Calculated properties

Sc3Hf6Ir6PdPt2Bi3Sb6 (space group Imm2); Meep, on r²SCAN with the gap of HSE06 (remark: a lower bound); wire grid polarizer contrast ratio at 365 nm 67.6 dB
Zr6ReOs2 (space group I4/mcm); Meep, on r²SCAN; wire grid polarizer contrast ratio at 365 nm 35.0 dB; wire-grid transmission for the passed polarisation at 365 nm 65 %
Bi3ScO7 (space group C2221); Meep, on r²SCAN; wire grid polarizer contrast ratio at 365 nm 3.5 dB; wire-grid transmission for the passed polarisation at 365 nm 87 %
WRe3O (space group P-3m1); Meep, on r²SCAN; wire grid polarizer contrast ratio at 365 nm 50.0 dB; wire-grid transmission for the passed polarisation at 365 nm 60 %